{"formula": "Al₂PSb", "sg": "Pmc2₁, orthorhombic", "case": "+2.4% uniaxial strain along [001], other dimensions held", "xc": "DFT-HSE06", "calculated energy gap [eV]": 1.48}
{"formula": "Al₂As₄In₄NSb", "sg": "Pm, monoclinic", "xc": "DFT-PBEsol", "calculated energy gap [eV]": 0.00}
{"formula": "Au₆In", "sg": "P4/mmm, tetragonal", "xc": "HISS+SOC", "calculated energy gap [eV]": 0.00}
{"formula": "Bi2O2Te", "sg": "I4/mmm", "case": "+1% uniaxial strain along [001]", "xc": "AM05+SOC", "calculated energy gap [eV]": 0.00}
{"formula": "AlGa₂NP₂", "sg": "P3m1, trigonal", "case": "+3% biaxial strain in the (0001) plane", "xc": "DFT-r2SCAN", "calculated energy gap [eV]": 0.00}
{"formula": "AgCuGa₂O₄", "sg": "P6̄m2, hexagonal", "case": "at 1.5 GPa", "xc": "r2SCAN-L", "calculated energy gap [eV]": 0.48}
{"formula": "ScSe", "sg": "P6̄m2, hexagonal", "xc": "LDA (VWN)", "calculated energy gap [eV]": 0.00}
{"formula": "F₆FeIn", "sg": "P1̄, triclinic", "case": "-1% uniaxial strain along [11-20]", "xc": "PBEsol0", "calculated energy gap [eV]": 5.84}